DFT results

MnPdF4 (R-3) / r²SCAN+U+rVV10 / calculated VBM–CBM gap 1.22 eV
cubic boron sulfide (B₂S₃) (I2₁3, cubic) / HSE06 / calculated VBM–CBM gap 2.04 eV; vs experiment: B2S3 (phase not stated): band gap = 3.7 eV
monoclinic zinc orthostannate (Zn₂SnO₄) (C2/m, monoclinic) / r²SCAN+rVV10 / calculated VBM–CBM gap 1.89 eV
orthorhombic germanium selenide (GeSe) (Pmn2₁, orthorhombic) / HSE06 / calculated VBM–CBM gap 0.83 eV; vs experiment: GeSe (orthorhombic, Pnma): band gap = 1.1 eV (indirect)
rhombohedral Cu₃NiO₆ (R3, rhombohedral) / HSE06 / calculated VBM–CBM gap 1.01 eV
monoclinic BNO₄ (Cc, monoclinic) / HSE06 / calculated VBM–CBM gap 3.70 eV
Sr2MgP2 (Cmc21) / HSE06 / calculated VBM–CBM gap 1.97 eV
tetragonal NaLiS (P4/nmm, tetragonal) / HSE06 / calculated VBM–CBM gap 4.28 eV
hexagonal Nb₃SbS₆ (P6̄2m, hexagonal) / r²SCAN+rVV10 / calculated VBM–CBM gap 0.00 eV
rhombohedral Ba₂NiSeO₆ (R3̄m, rhombohedral) / r²SCAN+U / calculated VBM–CBM gap 2.29 eV
triclinic MnCrF₇ (P1̄, triclinic) / r²SCAN+U+rVV10 / calculated VBM–CBM gap 0.79 eV
tetragonal C₃O₆ (P4₁2₁2, tetragonal) / HSE06 / calculated VBM–CBM gap 6.95 eV
tetragonal AuBe₁₂ (I4/mmm, tetragonal) / r²SCAN / calculated VBM–CBM gap 0.00 eV
triclinic Pr₆CoBr₁₀ (P1̄, triclinic) / HSE06 (remark: 4f levels left out) / calculated VBM–CBM gap 0.79 eV
cubic RuCuZn₂ (Fm3̄m, cubic) / r²SCAN / calculated VBM–CBM gap 0.00 eV
orthorhombic YNi₂ (Cmcm, orthorhombic) / r²SCAN / calculated VBM–CBM gap 0.00 eV